Calculations on Co on Al's site at the antiphase boundary on (110) in NiAl (Pm-3m) (with a shift of 1/2[1-11], after sliding sideways from the ideal structure) with DFT (r2SCAN) yield a magnetic moment of Co (on the site nearest the fault plane) of 1.81 μB and a magnetic moment of Co (far from the fault) of 1.94 μB.
Calculations on vacancy-mediated cobalt diffusion in osmium (Os) (P63/mmc) (occupying the Os lattice site, associated with a missing Os atom) with PBEsol on r2SCAN geometries yield a magnetic moment of Co (at the transition state) of 0.0 μB.
Calculations on vacancy-mediated cobalt diffusion in pentatitanium trisilicide (Ti5Si3) (P63/mcm) (occupying the Ti lattice site, associated with a missing Ti atom) with RPBE on r2SCAN geometries yield a magnetic moment of Co (in the lowest state) of 0.56 μB.
Calculations on vacancy-mediated cobalt diffusion in tungsten hemicarbide (W2C) (P-31m) (occupying the W lattice site, associated with a missing W atom) with PBEsol on r2SCAN geometries yield a magnetic moment of Co (at the transition state) of 0.0 μB.